| Compound | Symmetry | Functional | Bader charge of H [e] |
|---|---|---|---|
| Li3RhH4 | Cmcm | r2SCAN | -0.52 |
| SrFeH8 | I4mm | r2SCAN | -0.26 |
| KNa2AuH5 | I4/mcm | r2SCAN | -0.38 |
| Na2IrH7 | Cmcm | r2SCAN | -0.27 |